Computed values

According to B2GP-PLYP-D3(BJ)//ωB97X-D3(BJ), the gas-phase dissociation GaMe3(PH3) → GaMe2(PH3) + CH3 (remark: not checked against measurements) has an energy required to break the bond at T = 0 K of 3.20 eV.
According to PBE0-D3(BJ)//ωB97X-D3(BJ), the gas-phase dissociation SiCl(NMe2)3 → SiCl(NMe2)2 + NMe2 (remark: not checked against measurements) has an energy required to break the bond at T = 0 K of 3.98 eV.
At the CCSD(T)//ωB97X-D3(BJ) level, the gas-phase dissociation SiEtCl2 → SiCl2 + C2H5 (remark: not checked against measurements) shows an energy required to break the bond at T = 0 K of 1.87 eV.
According to r2SCAN-D4//ωB97X-D3(BJ), the gas-phase dissociation SnH2(PMe3) → SnH(PMe3) + H (remark: not checked against measurements) has an energy required to break the bond at T = 0 K of 2.61 eV.
At the B2GP-PLYP-D3(BJ)//ωB97X-D3(BJ) level, the gas-phase dissociation AlCl(OiPr) → AlCl + OiPr (remark: not checked against measurements) shows an energy required to break the bond at T = 0 K of 2.96 eV.
According to ωB97M-V//ωB97X-D3(BJ), the gas-phase dissociation CF3OCHF2 → CF3OCHF + F (parent molecule: difluoromethyl trifluoromethyl ether) (remark: not checked against measurements) has an energy required to break the bond at T = 0 K of 5.30 eV.
At the ωB97M-V//ωB97X-D3(BJ) level, the reaction ZnH(CF₃)(g) → Zn(CF₃)(g) + H(g) (remark: not checked against measurements) shows an energy required to break the bond at T = 0 K of 3.38 eV.
At the CCSD(T)//ωB97X-D3(BJ) level, the reaction MoOS₂(g) → MoOS(g) + S(g) (remark: not checked against measurements; some of this molecule's thresholds have a large triples correction) shows an energy required to break the bond at T = 0 K of 4.28 eV.
At the B2GP-PLYP-D3(BJ)//ωB97X-D3(BJ) level, the gas-phase dissociation Te(NMe2)2 → Te(NMe2) + NMe2 (remark: not checked against measurements) shows an energy required to break the bond at T = 0 K of 1.74 eV.
According to B2GP-PLYP-D3(BJ)//ωB97X-D3(BJ), the reaction TeO₂Br₂(g) → TeOBr₂(g) + O(g) (remark: not checked against measurements) has an energy required to break the bond at T = 0 K of 1.99 eV.
According to B2GP-PLYP-D3(BJ)//ωB97X-D3(BJ), the reaction Rh(PF₃)₂(g) → Rh(PF₃)(g) + PF₃(g) (remark: not checked against measurements) has an energy required to break the bond at T = 0 K of 1.61 eV.
At the r2SCAN-D4//ωB97X-D3(BJ) level, the reaction RuF₂Cl₂(g) → RuF₂Cl(g) + Cl(g) (remark: not checked against measurements; a ground state's spin is unsure) shows an energy required to break the bond at T = 0 K of 2.50 eV.
At the CCSD(T)//ωB97X-D3(BJ) level, the reaction NbOF₂(g) → NbF₂(g) + O(g) (remark: not checked against measurements; some of this molecule's thresholds have a large triples correction) shows an energy required to break the bond at T = 0 K of 7.33 eV.
At the ωB97M-V//ωB97X-D3(BJ) level, the reaction SiF₂(NH₂)(g) → SiF(NH₂)(g) + F(g) (remark: not checked against measurements) shows an energy required to break the bond at T = 0 K of 4.35 eV.
According to r2SCAN-D4//ωB97X-D3(BJ), the reaction RuF₃(NH₂)(g) → RuF₃(g) + NH₂(g) (remark: not checked against measurements; a ground state's spin is unsure) has an energy required to break the bond at T = 0 K of 2.75 eV.
At the ωB97M-V//ωB97X-D3(BJ) level, the gas-phase dissociation AlMe(nBu) → AlMe + nBu (remark: not checked against measurements) shows an energy required to break the bond at T = 0 K of 1.56 eV.
According to ωB97M-V//ωB97X-D3(BJ), the gas-phase dissociation AlMe2(CH2tBu) → AlMe(CH2tBu) + CH3 (remark: not checked against measurements) has an energy required to break the bond at T = 0 K of 3.63 eV.
At the CCSD(T)//ωB97X-D3(BJ) level, the reaction MoO₂Cl(NH₂)(g) → MoO₂(NH₂)(g) + Cl(g) (remark: not checked against measurements; some of this molecule's thresholds have a large triples correction) shows an energy required to break the bond at T = 0 K of 4.27 eV.
At the ωB97M-V//ωB97X-D3(BJ) level, the reaction Si(SiCl₃)Cl₂(g) → SiCl₂(g) + SiCl₃(g) (remark: not checked against measurements) shows an energy required to break the bond at T = 0 K of 1.41 eV.
According to B2GP-PLYP-D3(BJ)//ωB97X-D3(BJ), the gas-phase dissociation CuCp(C2H4) → CuCp + C2H4 (remark: not checked against measurements) has an energy required to break the bond at T = 0 K of 1.89 eV.
At the CCSD(T)//ωB97X-D3(BJ) level, the gas-phase dissociation B2Cl4 → BCl2 + BCl2 (parent molecule: diboron tetrachloride) (remark: not checked against measurements) shows an energy required to break the bond at T = 0 K of 4.31 eV.
According to r2SCAN-D4//ωB97X-D3(BJ), the gas-phase dissociation Rh(OAc) → Rh + OAc (remark: not checked against measurements; a ground state's spin is unsure; an atom's spin-orbit lowering may be too small) has an energy required to break the bond at T = 0 K of 3.34 eV.
At the ωB97M-V//ωB97X-D3(BJ) level, the gas-phase dissociation LaCl3(SMe2) → LaCl2(SMe2) + Cl (remark: not checked against measurements) shows an energy required to break the bond at T = 0 K of 5.68 eV.
At the r2SCAN-D4//ωB97X-D3(BJ) level, the gas-phase dissociation Si(OMe)3(OEt) → Si(OMe)2(OEt) + OCH3 (remark: not checked against measurements) shows an energy required to break the bond at T = 0 K of 4.96 eV.